Computed values

When rubidium lithium silver fluoride (Rb₃Li₂AgF₉) (P3̄m1) is calculated with HSE, the sizes of the largest moments within atomic spheres (Ag) is 0.43 μB and the sizes of the largest moments within atomic spheres (F) is 0.16 μB. When Sr4N2F5 (Immm) is calculated with HSE, the sizes of the largest moments within atomic spheres (N) is 0.21 μB. When nickel manganese oxide (NiMn₂O₆) (P3̄1m) is calculated with HSE, the sizes of the largest moments within atomic spheres (Mn) is 2.69 μB, the sizes of the largest moments within atomic spheres (Ni) is 1.82 μB and the sizes of the largest moments within atomic spheres (O) is 0.44 μB. We ran HSE on MgRhAsO6 (P-31c) and found that its sizes of the largest moments within atomic spheres (Rh) is 0.82 μB and its sizes of the largest moments within atomic spheres (O) is 0.21 μB.